DFT results

Calculations on MoO2(CH3C(O)CHC(CH2)O)(acac) adsorbed on Mo(111) (acac: acetylacetonate) with rev-vdW-DF2 yield a shortest Mo(adsorbate)–Mo(surface) bond length of 2.63 Å, a shortest adsorbate-to-substrate C–Mo bond distance of 2.23 Å, a shortest adsorbate-to-substrate O–Mo bond distance of 1.88 Å, a longest C–C bond in the adsorbed species of 1.53 Å, a max. C-O bond length (adsorbate) of 1.42 Å and a max. Mo-O bond length (adsorbate) of 2.34 Å.